Calculated properties

formula; symmetry; case; method; near-Fermi-level density of states (DOS, window half-width ≈ 0.4 eV) [states/eV per atom]
ordered Sn₀.₁₂₅Ge₀.₆₂₅Si₀.₂₅; No. 156; Va_{Ge}× (site 2 of 5), simulation box of 32 atoms; DFT (PBEsol); 0.079
In3PSb2; P3m1; Te substituting for Sb (site 1 of 2), 1 in 8; DFT (PBEsol); 0.126
C15 CaAl₂; -; Pb_{Al}, site fraction 1/32; r²SCAN+rVV10; 0.445
rock-salt HfN; Fm-3m; neutral N interstitial, 32-atom cell; DFT (PBE); 0.276